Calculated properties

BEEF-vdW predicts that CoRuAg (space group I4mm) has a density of states N(E) averaged over approximately E_F ± 0.2 eV of 1.272 states/eV per atom, a mean Fermi speed of 2.635 10⁵ m/s, a degree of spin polarisation around E_F of -5.11 % and a largest single-site spin moment (m_max) of 1.156 Bohr magnetons.
HSE06 predicts that HfZrNbTe6 (space group P3m1) (+0.8% (0001) biaxial strain) has a density of states N(E) averaged over approximately E_F ± 0.2 eV of 0.351 states/eV per atom.
r2SCAN predicts that Hf2TiMnAl3 (space group P6mm) (-2% uniaxial deformation along [11-20]) (remark: doubtful) has a density of states N(E) averaged over approximately E_F ± 0.2 eV of 0.487 states/eV per atom, a degree of spin polarisation around E_F of 41.84 %, a largest single-site spin moment (m_max) of 3.393 Bohr magnetons, a strain energy of 4.097 meV per atom and a uniaxial stress (tension positive) of -3.829 GPa.
vdW-DF3-opt1 gives SrRhNi (space group Imma) a density of states N(E) averaged over approximately E_F ± 0.2 eV of 0.822 states/eV per atom.
r2SCAN gives IrRh2 (space group Immm) a density of states N(E) averaged over approximately E_F ± 0.2 eV of 1.073 states/eV per atom, a mean Fermi speed of 5.129 10⁵ m/s, an intraband plasma frequency ω_p (isotropic average) of 8.446 eV and a ρ × λ (directional average) of 4.419 10⁻¹⁶ Ω m².
HISS gives ScNiCuZn (space group F-43m) a density of states N(E) averaged over approximately E_F ± 0.2 eV of 0.416 states/eV per atom and a mean Fermi speed of 7.486 10⁵ m/s.
LDA gives Eu4AgAs (space group Cmmm) (remark: doubtful) a density of states N(E) averaged over approximately E_F ± 0.2 eV of 1.435 states/eV per atom.
LDA gives Sn3TeS2Se3 (space group P3m1) a density of states N(E) averaged over approximately E_F ± 0.2 eV of 0.168 states/eV per atom.